{"compound": "Mn2HgTe3", "space_group": "I-4m2", "system": "spins alternating (110) planes", "method": "PBEsol", "V/N [Å^3/atom]": 30.6}
{"compound": "ordered InSe0.75S0.25", "space_group": "P3m1", "method": "r2SCAN+D3(BJ)", "theoretical density [g/cm^3]": 5.251, "average nearest-neighbour interatomic distance [Å]": 2.614, "a-axis lattice constant [Å]": 3.983, "unit-cell edge length c [Å]": 33.52, "average nearest-neighbor distance at the 4-coordinate In site [Å]": 2.657}
{"compound": "In3Ga3AlSb7", "space_group": "R3m", "method": "PBE", "a-axis lattice constant [Å]": 4.526, "unit-cell edge length c [Å]": 77.67, "theoretical density [g/cm^3]": 5.181, "average nearest-neighbour interatomic distance [Å]": 2.731, "minimum first-shell distance around Ga [Å]": 2.689, "distance from gallium to the furthest atom in its first coordination sphere [Å]": 2.746}
{"compound": "Cd2ZnTe3", "space_group": "Cm", "system": "-0.5% uniaxial strain along [001]", "method": "PBE", "direction-averaged hole mass mh (harmonic mean) [m_0]": 0.168, "E_strained − E_unstrained [meV atom⁻¹]": 0.156, "applied uniaxial stress (σ > 0 for tension) [GPa]": -0.216}
{"compound": "Ge2C", "space_group": "P3m1", "method": "PBE", "theoretical density [g/cm^3]": 5.753, "average nearest-neighbour interatomic distance [Å]": 2.190, "a-axis lattice constant [Å]": 3.036, "unit-cell edge length c [Å]": 22.75, "average nearest-neighbor distance at the 4-coordinate C site [Å]": 1.904}
{"compound": "wurtzite CdSe", "method": "LDA", "calculated electronic band gap [eV]": 0.63, "expt.": "band gap 1.74 eV (300 K)"}
{"compound": "ordered In0.5Ga0.5Sb", "space_group": "P3m1", "system": "-1% biaxial strain in the (10-10) plane", "method": "PBEsol", "remark": "without LO-TO splitting", "maximum zone-center phonon frequency (no LO-TO splitting) [cm-1]": 210}
{"compound": "Na3NbO8", "space_group": "I-42m", "method": "SevenNet-0 (machine-learned potential)", "wavenumber of the lowest-lying optical phonon at the Brillouin zone centre (negative if imaginary) [cm-1]": -55.48}
{"compound": "TiWPtAl", "space_group": "P4mm", "method": "TPSS", "V/N [Å^3/atom]": 15.2}
{"compound": "TiSiC2", "space_group": "P3m1", "system": "+0.75% biaxial strain in the (0001) plane", "method": "r2SCAN+rVV10", "average electron effective mass [m_0]": 0.29}
{"compound": "ordered Ga0.75Al0.25P0.5As0.5", "space_group": "Cm", "method": "HSEsol", "calculated electronic band gap [eV]": 1.82}
{"compound": "cubic Laves phase MgZn2", "method": "PET-OMat-S (machine-learned potential)", "remark": "without LO-TO splitting", "maximum zone-center phonon frequency (no LO-TO splitting) [cm-1]": 261}
{"compound": "CoPd2Fe", "space_group": "P2/m", "method": "PET-OMat-S (machine-learned potential)", "E_form [eV per atom]": 0.03}
{"compound": "Y2Sc2InN5", "space_group": "I4/mmm", "system": "+0.5% biaxial strain in the (001) plane", "method": "PBE", "strain component in the direction normal to (001) [%]": -0.306}
{"compound": "ordered Mg0.5Zn0.5Cl2", "space_group": "C2/m", "system": "+3.6% biaxial strain in the (100) plane", "method": "PBE+D3(BJ)", "a-axis lattice constant [Å]": 11.60, "unit-cell parameter b [Å]": 3.713, "unit-cell edge length c [Å]": 6.422, "theoretical density [g/cm^3]": 2.828, "average nearest-neighbour interatomic distance [Å]": 2.511, "minimum first-shell distance around Mg [Å]": 2.530}
{"compound": "BaSrZr2O6", "space_group": "Pmm2", "system": "+1.5% uniaxial strain along [001]", "method": "LDA", "remark": "doubtful", "direction-averaged hole mass mh (harmonic mean) [m_0]": 1.468}